[vdW-DF-cx] InGa2As3 [P3m1], (11-20) surface, 8.3 Å film: electron affinity = 3.91 eV
[PBE+D3(BJ)] MgO (magnesium oxide), (110) surface, film thickness 9.0 Å: electron affinity = 2.64 eV [experimental value: MgO (Fm-3m): electron affinity = 1.2 eV]
[HSE03] Mo2SeS3, sheet: electron affinity = 4.12 eV
[rev-vdW-DF2] Zn3SO2 [Cmc21], (110) surface, 10.2 Å film: electron affinity = 4.84 eV
[DFT (PBEsol)] Ge5SiAsP5, nanosheet (remark: doubtful): electron affinity = 4.05 eV
[DFT (PBE)] HfZrSe4 [P21/m], (010) surface, 7.9 Å film: electron affinity = 4.43 eV
[HSE06@PBE] ordered GaTe0.5Se0.5 [#186], nanosheet, 2 ML (remark: doubtful): electron affinity = 4.23 eV
[DFT (PBE)] Al2GaInN4 (010) [#8], film thickness 8.1 Å: electron affinity = 4.07 eV
[PBE0@PBE] ordered In0.5Ga0.5Se [#160], nanosheet, 4 ML (remark: doubtful): electron affinity = 3.95 eV
[DFT (PBEsol)] BaFe2PAs [I4mm], (100) surface, 3.8 Å film (remark: doubtful): electron affinity = 4.17 eV
[DFT-LDA] high-temperature clinoenstatite (MgSiO3) [C2/c], (001) surface, 9.8 Å film: electron affinity = 3.50 eV
[PBE+U] geikielite (magnesium titanate), (0001) surface, film thickness 9.2 Å: electron affinity = 1.58 eV
[DFT (PBEsol)] Ga3As2Sb (100) [#5], film thickness 18.5 Å: electron affinity = 4.16 eV
[HSE06+D3(BJ)] In2GaAsSb2 [Imm2], (010) surface, 19.9 Å film: electron affinity = 4.40 eV
[RPBE] beta-Si3N4 [P63/m], (0001) surface, 5.9 Å film: electron affinity = 3.59 eV [experimental value: Si3N4 (amorphous): electron affinity = 2.1 eV]
[r2SCAN meta-GGA] PbLi2GeS4 (100) [#121], film thickness 6.5 Å: electron affinity = 4.29 eV
[DFT-LDA] AlIn2P3 (100) [#119], film thickness 6.1 Å: electron affinity = 5.07 eV
[PBE+D3(BJ)+U] ZnSn3O4 [I4mm], sheet, 3 layers (remark: doubtful): electron affinity = 3.77 eV
[DFT-LDA] ordered WS1.5Te0.5 [#31], nanosheet, 2 ML (remark: doubtful): electron affinity = 3.57 eV
[DFT (PBE)] Ir2Se3 (iridium(III) selenide) [#60], (010) surface, film thickness 12.6 Å: electron affinity = 5.00 eV
[DFT (PBEsol)] Ga5P2As2Sb (010) [#8], film thickness 6.0 Å: electron affinity = 4.91 eV
[r2SCAN meta-GGA] orthorhombic tridymite (silica) [#20], (110) surface, film thickness 13.2 Å: electron affinity = 4.18 eV [experimental value: SiO2 (amorphous): electron affinity = 0.9 eV (300 K, approximate)]
[DFT (PBEsol)] ordered Sc0.5Ga0.5N (11-20) [#156], film thickness 10.2 Å: electron affinity = 2.28 eV
[DFT-LDA] 4H-CdI2 [P63mc], sheet, 2 layers: electron affinity = 4.15 eV
[DFT (PBE)] InGaAsSb (11-20) [#160], film thickness 6.6 Å: electron affinity = 4.56 eV
[DFT (PBE)] Al2CTe, film with its surfaces parallel to the (11-20) planes, thickness: approx. 7 Å, indexing: ordered cell, substitution: S for outermost Te: electron affinity = 4.02 eV
[r2SCAN meta-GGA] α-SnO [P4/nmm], sheet, 4 layers: electron affinity = 3.94 eV [experimental value: SnO (P4/nmm): electron affinity = 3.8 eV (printed film about 4 nm thick, UPS)]
[DFT-LDA] gamma-GaSe [R3m], sheet, 3 layers: electron affinity = 4.20 eV [experimental value: GaSe (phase not stated): electron affinity = 3.35 eV]
[DFT (PBEsol)] AlGa2N3 (11-20) [#156], film thickness 6.3 Å: electron affinity = 3.94 eV
[DFT (PBE)] CuBiSeO (100) [#129], film thickness 4.0 Å: electron affinity = 3.48 eV
[PW91] pyrite-type OsS2 [Pa-3], (001) surface, 11.3 Å film: electron affinity = 4.60 eV
[HSE06@PBE] AlGa2As3 (010) [#8], film thickness 18.1 Å: electron affinity = 3.88 eV